First-principles data

When a surface Ni atom (bonded to 4 Si, and to Mo of the adsorbate; 0.1 Å above the adsorbate-free surface's top heavy atom) beside reacted Mo(CO)6 (split into C5MoO5 (on Ni and Si) and CO (on Ni)) on clean NiSi(010) surface (indexed in Pnma with b as the shortest axis) (adsorbed at a surface density of 0.89 × 10¹⁴ per cm²) is calculated with r2SCAN on r2SCAN+rVV10 geometries (remark: the thin slab distorts; the surface is metastable, as it has a lower form; other products may be lower), the ground-state QTAIM charge of Ni is -0.48 e and the Bader charge of Ni with the core hole (hole charge included) is -0.08 e.

We ran r²SCAN on Ni on the Mo site (Ni$_{Mo}$) in Mo$_{2}$C (molybdenum carbide) (space group Pbcn) and found that its Bader charge on Ni is 0.26 e, its μ(Ni) is 0.0 μB, its trace of the relaxation volume tensor is -3.6 Å^3 and its minimum Ni-C distance is 2.00 Å.

When a surface Ni atom (bonded to H, 6 Al and 4 Ni, and to Al of the adsorbate; level with the adsorbate-free surface's top heavy atom) beside intact adsorbed AlHMe2 on clean NiAl(110) (adsorbed at a surface density of 1.08 × 10¹⁴ per cm²) is calculated with r2SCAN on r2SCAN+rVV10 geometries (remark: partly dissociated, with a bond stretched by over 18%), the ground-state QTAIM charge of Ni is -1.52 e and the Bader charge of Ni with the core hole (hole charge included) is -0.70 e.

When Ni on Ru's site at the I2 stacking fault on (0001) in Ru (space group P63/mmc) is calculated with r²SCAN, the nickel Bader net charge at the nearest site to the fault plane is 0.02 e, the nearest-neighbour distance of Ni at the site closest to the fault plane is 2.633 Å, the net atomic charge of Ni from Bader analysis, far from the fault is 0.02 e, the nearest-neighbor distance of Ni far from the fault is 2.629 Å and the relaxation volume at a bulk-like site far from the fault plane is -2.3 Å^3.

We ran r2SCAN+rVV10 on one Ni atom on free-standing monolayer h-BN with a six-atom hole (one ring) (in its adsorbed configuration) and found that its Bader charge of Ni is 0.30 e, its Hirshfeld atomic spin moment, Ni is 0.08 μB, its total spin magnetic moment is 0 μB, its shortest Ni-B distance is 1.88 Å and its shortest Ni-N distance is 1.99 Å.

When an added Ni atom in a-SiCN:H (H content 39 at.%) (in charge state 0, mean value across supercells) is calculated with r²SCAN (remark: the glass is a bond-switching model), the Bader charge on the nickel (Ni) atom before migration is -0.09 e, the total magnetic moment in the initial state of migration is 0 μB, the d$_{min}$(Ni–X), X = any atom, migration initial state is 1.68 Å and the glass strain energy at the initial minimum of the migration path is 2.06 eV.

We ran r²SCAN on Ni$_{i}$ diffusion in Ta (space group Im$\bar{3}$m) and found that its q$_{Bader}$(Ni) at the transition state is -1.30 e, its local magnetic moment on Ni in the transition state is 0.0 μB, its defect relaxation volume in the saddle-point configuration is 17.1 Å^3 and its shortest Ni-Ta interatomic distance at the saddle point is 2.22 Å.

We ran r²SCAN on Ni$_{i}$ diffusion in TiB$_{2}$ (titanium boride) (space group P6/mmm) and found that its QTAIM charge of Ni in the ground-state configuration is -0.42 e, its local magnetic moment on Ni in the most stable configuration is 0.0 μB, its defect-induced volume change upon relaxation, lowest-energy state is 15.8 Å^3, its minimum Ni-B distance in the ground state is 1.89 Å and its minimum Ni-Ti distance in the ground state is 2.01 Å.